Calculated properties

With r²SCAN+rVV10, we obtain for tricarbonyl(1,3-cyclohexadiene)ruthenium adsorbed on amorphous HfO2 with 6.7 OH per nm² (coverage 0.84 per nm², intact) (remark: one small patch, and a learned potential made the glass) a closest bonding distance of adsorbate C to surface Hf of 3.15 Å, a shortest O-H···O hydrogen bond length, from surface H to acceptor O of 2.18 Å and a largest Ru-C bond length change upon adsorption of 0.025 Å.